Calculated properties

Q: What does r²SCAN give for the (0001) surface of Sc4ZrO in R-3m?
A: The γ_surf is 1.41 J m-2.

Task: estimate the r²SCAN result for Ca₃SnSe₄ in P4/mmm, tetragonal.
Answer: lattice thermal conductivity along the most conductive direction at 300 K (BTE, r2SCAN) 3.78 W/mK

Task: estimate the r2SCAN+D4 result for hexagonal Bi2Ge2Te5 in P-3m1.
Answer: cell volume per atom 31.3 Å³/atom

Task: estimate the r2SCAN+rVV10 result for MgRhBi in Cmcm, orthorhombic.
Answer: theoretical density 9.63 g/cm^3, energy above the convex hull of competing phases 81 meV atom⁻¹, energy of cohesion 3.69 eV atom⁻¹ and electronic DOS g(EF) 0.42 per eV per atom

Q: What does an optimally tuned hybrid (PBE-based) give for Cs₃P₇ in P4₁, tetragonal?
A: The optimally tuned αSR is 29.3 % and the position variance ⟨r²⟩ − ⟨r⟩² of the tuning Wannier function is 7.25 Å².

Q: What does perturbation theory (r2SCAN) give for Zn₃BeTe₄ in I4̄2m, tetragonal (temperature: 900, bands: hse06, carriers: holes, doping: 19)?
A: The ε∞ (AMSET input) is 7.6.

Q: What does G0W0@r2SCAN give for Y2AgHg in Fm-3m?
A: The G0W0 electron lifetime at 2 eV is 3.6 fs, the electron λ_inel (2 eV, G₀W₀) is 1.7 nm, the electron λ_inel (5 eV, G₀W₀) is 0.4 nm, the G0W0 quasiparticle lifetime of holes 2 eV below the Fermi level is 2.3 fs and the G0W0 hole inelastic mean free path at 2 eV is 1.9 nm.

Q: What does r²SCAN give for Cu₃Al₃SiSe₈ in P4̄, tetragonal?
A: The a-axis lattice thermal conductivity at 300 K (r2SCAN, phonon BTE) is 4.90 W/mK, the κ_lat,b (300 K, BTE, r2SCAN) is 4.90 W/mK, the c-axis κ_lat at 300 K from first-principles Boltzmann transport (r²SCAN) is 5.34 W/mK, the mean free path above which phonons carry half of the heat at 300 K (Boltzmann transport, r²SCAN) is 130.2 nm, the κL (avg., isotopically pure, 300 K, r2SCAN-BTE) is 5.09 W/mK and the relative weight of four-phonon processes in the scattering of heat-conducting phonons at 300 K (r2SCAN Boltzmann transport) is 11.7 %.